DFT results

Formula	Symmetry	Case	Theory	Remark	Result	experimental value
tetragonal Ba1 Cu1 Fe1 O5 Y1	P4mm, tetragonal	-	r2SCAN+U	-	root-mean-square displacement of barium along the c axis at 298 K 0.095 angstrom; rms vibrational amplitude of barium in a direction perpendicular to c at 298 K 0.079 angstrom; root-mean-square displacement of yttrium along the c axis at 298 K 0.076 angstrom; rms vibrational amplitude of yttrium in a direction perpendicular to c at 298 K 0.066 angstrom; root-mean-square displacement of copper along the c axis at 298 K 0.091 angstrom; rms vibrational amplitude of copper in a direction perpendicular to c at 298 K 0.059 angstrom	-
monoclinic As1 Bi3 Te3	P2_1/m, monoclinic	valence-band holes	r2SCAN+SOC	The undoped crystal's own electrons and holes change the coefficient by 10 μV/K or more up to 10²⁰ per cm³ at 300 K, up to 10²¹ at 600 K and up to 10²¹ at 900 K, and the second set's often at heavier doping and lower temperature too. Those values, of which some even have their sign reversed, hang on the overlap, and on giving electrons and holes the same relaxation time. r2SCAN can close a real gap. HSE06 gives these bands no gap	Seebeck coefficient α for a doping density of 1e+18/cm³ at 300 K -65 μV/K; Seebeck coefficient α for a doping density of 1e+19/cm³ at 300 K -61 μV/K; Seebeck coefficient α for a doping density of 1e+20/cm³ at 300 K -17 μV/K; Seebeck coefficient α for a doping density of 1e+21/cm³ at 300 K 51 μV/K	-
tetragonal Co1 O6 Sb1 Zr1	P4_2nm, tetragonal	temperature: 300 K	r2SCAN+U	-	phonon thermal conductivity 8.1 W m-1 K-1; κ_lat without phonon-isotope scattering 8.2 W m-1 K-1; lattice thermal conductivity of a polycrystal with 100 nm grains 5.5 W m-1 K-1; thermal diffusivity due to phonons 3.0 mm²/s; CV per unit volume 2.71 MJ/(m³ K); heat-capacity-weighted phonon–phonon linewidth in per cent of frequency 2.0	-
rhodochrosite (manganous carbonate)	-	-	hybrid DFT (HSE06)	-	high-frequency dielectric constant 3.05; real part of the refractive index 1.75; optical anisotropy Δn 0.205; reflectivity below the band gap 0.074; electronic polarizability volume 5.01 Å³ per formula unit	refractive index 1.738 (calcite type, geometric mean of ordinary (twice) and extraordinary indices), size of the birefringence 0.219 (rhodochrosite, at 589 nm)